Formula; Case; Method; Remark; Result
amorphous SiO2 with 4.1 OH per nm², carrying the product of O-H* + Mo(cht)(CO)3 → O-Mo(CO)3(cht·H)*; reaction Mo(CO)3(cht·H)* + H2 → MoH(CO)3* + cht·H2, 1.45 nm² cell, gas at 10 Pa; transition-state theory on ωB97M-V//r2SCAN+rVV10; "not checked against measurements; one patch of a glass that a learned potential made; the slab has a lower form"; "Arrhenius activation energy at 250 °C, relative to the adsorbed state 1.38 eV; log10 of the rate constant from the adsorbed state in s⁻¹ at 250 °C -2.8; log10 of the backward rate constant (s⁻¹) at 250 °C 4.6; Arrhenius activation energy for desorption of the gaseous product at 250 °C 0.99 eV; log10[k_des(product) (s⁻¹)] at 250 °C 9.1; base-10 logarithm of the reactive sticking coefficient, 250 °C -15.3"
Al(NMe2)3 adsorbed on Si(100)-(2×1), with one OH and one H on each dimer, and every OH on the same side of the row; coverage 0.85 per nm², reacted: AlC6H19N3 (with H from the surface, on O); HSE06-D3//r2SCAN+rVV10; "not checked against measurements; counts from the monomer, though the vapour can be largely dimers; other products may be lower"; reactive adsorption energy E_ads vs. gas-phase adsorbate (more negative = stronger binding) -3.07 eV